First-principles data

CuAl₂PN₄ (Pmc2₁, no. 26) was studied in an optimally tuned hybrid (PBE-based, with a spin-orbit correction), where its theoretical excess of the least direct gap over the band gap, by the optimally tuned hybrid equals 0.33 eV.

Within r²SCAN+rVV10, CaHgC₄ (P6/mmm, no. 191) is found to have a theoretical band gap of 0.0 eV.

cinnabar-type mercury(II) selenide was studied in r2SCAN, where its density equals 8.32 g/cm³, its energy above competing phases equals -156 meV/atom and its cohesive energy equals 1.75 eV/atom. Experiment gives HgSe (F-43m) a cohesive energy of 1.82 eV per atom (298 K). Experiment gives HgSe (tiemannite, F-43m) a density of 8.266 g/cm³.

La₆IrGa₂ (P-62m, no. 189) was studied in PBEsol, where its formation energy equals -0.5 eV per atom.

Within r2SCAN, MnCo₁₀Al₉ (P1, no. 1) is found to have a density of 6.33 g/cm³, an energy above competing phases of 72 meV/atom, a cohesive energy of 4.57 eV/atom and a states at Fermi level of 0.34 per eV per atom.

Within r²SCAN+rVV10, Zn₂(NH₂)F₃ (P2₁/m, no. 11) is found to have a hole self-trapping energy of 1.07 eV and a depth of the self-trapped hole's level of 2.43 eV.

BaTa₃W₃N₉ (P31m, no. 157) was studied in r2SCAN, where its shear modulus equals 80 GPa and its Young's modulus equals 206 GPa.

rock-salt SrS (Fm-3m) was studied in r²SCAN+rVV10, where its density equals 3.65 g/cm³ and its cohesive energy equals 5.00 eV/atom. Experiment gives it a density of 3.64 g/cm³ (pycnometry) and a cohesive energy of 226 kcal/mol, or 4.9 eV per atom (298 K).

Interstitial H (Hᵢ) in LuGG garnet was studied in r2SCAN, where its binding energy of one added H atom equals -2.57 eV, its volume that one added H atom takes up equals 8.4 Å³ and its change of the cell's net moment with one H atom added equals 0.00 μB.

pyrochlore yttrium dititanate was studied in r2SCAN, where its mean surface energy of the equilibrium shape equals 1.23 J/m², its flatness of the equilibrium shape equals 1, its elongation of the equilibrium shape equals 1, its sphericity of the equilibrium shape equals 0.93 and its formation energy of a 5 nm particle equals -3.531 eV per atom.

AgScS₂ (Pnma, no. 62) (carriers: holes) was studied in HSE06 with spin-orbit coupling where it matters, averaged at 300 K, over all directions, where its mean hole mass in HSE06 equals 0.81 mₑ.

NaAl7O2N6 (P2/m) was studied in r2SCAN, where its formation energy equals -1.9 eV per atom.

the ScNi₄Sn (111) surface (F-43m, no. 216) (another cut, no spin) was studied in r2SCAN, where its surface energy equals 1.8 J/m².

Ni₁₈ZnGa₁₁Al₆ (P-62m, no. 189) was studied in r2SCAN, where its bulk modulus equals 146 GPa.

Within r2SCAN, RuSn (P2₁3, no. 198) is found to have a formation energy of 0.0 eV per atom.

Be₂GeSiN₄ (I-4, no. 82) was studied in HSE06, where its theoretical least direct gap equals 4.83 eV.

Within r2SCAN, BaSrCaH4F2 (I4mm) is found to have a density of 3.38 g/cm³, an energy above competing phases of 60 meV/atom and a cohesive energy of 3.68 eV/atom.

Within r2SCAN, Ni₈Cu₆Sb₅ (I-4, no. 82) is found to have a theoretical band gap of 0.0 eV.

the NaAlGeO₄ (100) surface (I-4, no. 82) was studied in r2SCAN, where its surface energy equals 1.3 J/m².

Zn₇Si₃O₁₂Te (P-43n, no. 218) was studied in r2SCAN, where its theoretical band gap equals 3.3 eV.

Within r2SCAN, CsSc3HfGeN3 (Cmcm) (remark: the magnetic order is undecided) is found to have a net magnetic moment of 0.0 μB per atom.

Within r2SCAN, Ti3Ru6AlSi2 (C2/m) is found to have a density of 8.57 g/cm³, an energy above competing phases of -5 meV/atom, a cohesive energy of 6.33 eV/atom and a states at Fermi level of 0.44 per eV per atom.

Within r²SCAN+rVV10, GdCu8Cd3GaGe3Te4Se12 (Pm) (remark: the magnetic order is undecided) is found to have a largest atomic moment of 6.99 μB, a magnetisation of 0.11 T and a lead of parallel spins over the best other order of -5 meV per magnetic atom.

the Fe₃GaB₄ (112) surface (Pmmm, no. 47) was studied in r2SCAN, where its surface energy equals 1.5 J/m².